Computed values

formula & space group & system & method & remark & result \\
\hline
Zn$_3$Mg$_4$O$_7$ & R-3m & at 2 gigapascals & PBEsol & - & electron band mass 0.32 m₀ \\
PbAg2C2O6 & P-3 & - & MGGAC & - & orientationally averaged effective hole mass (harmonic average) 2.576 m₀ \\
Mn$_5$WSc$_4$ & P4/mmm & ↑↓↑↓ spin stacking of (110) planes & PBEsol & doubtful & density of states within about 0.4 eV of the Fermi energy 1.405 states/eV per atom \\
TiTe$_3$ & P4/mmm & biaxially strained by -2% in the (110) plane & SCAN+rVV10 & - & density of states within about 0.2 eV of the Fermi energy 0.467 states/eV per atom; mean Fermi speed 8.074 10⁵ m/s; spin polarization near E$_F$ 42.67 %; max. atomic spin moment m$_s$ 1.647 μB; E(ε) − E(0) 12.76 meV atom⁻¹; mean in-plane normal stress in the tension-positive convention -3.465 GPa \\
tetragonal Ru$_2$Sr$_3$O$_7$ & - & - & PBEsol+DMFT & - & maximum long-time d-shell magnetic moment in the paramagnetic phase 1.200 μB; highest instantaneous on-site magnetic moment of the d electrons 1.834 μB; mass enhancement factor 2.615 \\
AlFe$_2$B$_2$ & Cmmm & +2.4% [100] uniaxial strain & r2SCAN & - & maximum distance from B to its first-shell neighbors 1.759 Å; average lateral strain -0.568 % \\
ordered Ga$_{0.75}$Al$_{0.25}$As$_{0.625}$Sb$_{0.375}$ & R3m & keeping the Ga$_6$Al$_2$P$_5$Sb$_3$ lattice & r2SCAN & doubtful: the gap is so narrow that the bands may be crossed or inverted & computed bandgap energy 0.13 eV \\
Hf$_2$N$_2$Se & P6$_3$/mmc & (0001) biaxial strain, ε$_∥$ = +1.6%, ε$_⊥$ = 0 & MS0 & - & electron band mass 0.44 m₀ \\
C$_{13}$H$_{10}$N$_4$Te$_5$ & C2 & (010) biaxial strain, ε$_∥$ = +1.5%, ε$_⊥$ = 0 & r2SCAN+D4+SOC & - & orientationally averaged effective hole mass (harmonic average) 1.332 m₀ \\
MnPt7 & I4/mmm & +1.5% uniaxial strain along [110] & r2SCAN & - & density of states within about 0.2 eV of the Fermi energy 0.980 states/eV per atom; spin polarization near E$_F$ 15.62 %; max. atomic spin moment m$_s$ 4.073 μB; E(ε) − E(0) 2.293 meV atom⁻¹; σ (uniaxial, tension positive) 3.212 GPa \\
Re$_5$Si & Cmmm & keeping the Re$_5$Ga lattice & PBEsol & - & density of states within about 0.2 eV of the Fermi energy 1.028 states/eV per atom \\
Pb$_2$Ti$_6$O & P-3m1 & - & PBEsol+DMFT & - & maximum long-time d-shell magnetic moment in the paramagnetic phase 0.302 μB; highest instantaneous on-site magnetic moment of the d electrons 1.674 μB; mass enhancement factor 1.374 \\